Computed values

Ca3MgIn16 [Pm] | r2SCAN meta-GGA | density of states within about 0.4 eV of the Fermi level 0.413 states/eV per atom
Mn2RhIr5Zr8 [Cm] | r2SCAN meta-GGA | density of states within about 0.4 eV of the Fermi level 0.684 states/eV per atom | spin polarisation near the Fermi level -5.80 % | largest spin moment on one atom 3.684 μB